Simulation summary

At the GGA-PBEsol level, LaRuSn (C2/m) shows a softest optical mode frequency at q = 0 (negative if unstable) of 74.95 cm⁻¹.
According to PET-OMat-S (machine-learned potential), Au replacing Pt in PdPtSn4 (P4/mmm) (1 out of 4) has a ΔE_sub of 1.04 eV.
According to GGA-PBEsol, a (11-20) film of Mg2Pd3Sb (about 9 Å thick (on the ordered crystal's own axes), with Ca for the outermost Mg) has a D(E) averaged from about 0.2 eV below to about 0.2 eV above E_F of 0.417 states/eV per atom.
According to WC, a neutral In antisite on the Ga site in Al2GaInN4 (I-4) (pure-element reservoirs, 32-atom supercell) (remark: doubtful: it includes the strain energy of another functional's geometry) has a defect formation energy of 1.50 eV.
At the PET-OMat-S (machine-learned potential) level, the NiRh4Zn(010) surface (C2/m) (d_slab = 7.9 Å) shows a surface formation energy of 2.33 J/m^2.
According to optB88-vdW, Si substituting for S in 1T-NbS2 (P-3m1) (1 in 18) has a D(E) averaged from about 0.4 eV below to about 0.4 eV above E_F of 0.518 states/eV per atom.
At the MACE-MPA-0 (machine-learned potential) level, a neutral Pd vacancy in Mg5Pd (P4/mmm) (24-atom cell, Pd-rich) shows a defect formation energy of 1.67 eV.
According to r²SCAN, CdCu11As4S12Se4 (Cm) has a D(E) averaged from about 0.4 eV below to about 0.4 eV above E_F of 0.254 states/eV per atom.
At the LDA level, a neutral Sc vacancy in Bi3O6Sc (P2_1/c) (40-atom simulation cell) shows a total spin moment m_s of the cell of 0.994 μB and a largest on-site spin moment of 0.187 μB.
According to HISS, InRh4Ti3 (C2/m) has a D(E) averaged from about 0.4 eV below to about 0.4 eV above E_F of 0.419 states/eV per atom.
According to GGA-PBEsol, a (110)-oriented film of CoPt5 (slab thickness ca. 8 Å, Miller indices {100} in the underlying cubic lattice, Ni substitution at the outermost Co positions) has a nearest-neighbor distance averaged over all atoms of 2.624 Å, a height difference Δz between the highest and lowest atoms of 5.744 Å and a nearest-neighbour distance from a substitution site to the rest of the slab of 2.506 Å.
According to r2SCAN+D3(BJ), a neutral Sn antisite on the Se site in SSeSn (P6_3mc) (24-atom simulation cell) has a mean outward relaxation of the nearest neighbours around the defect of 0.062 Å and a maximum host-atom displacement of 0.345 Å.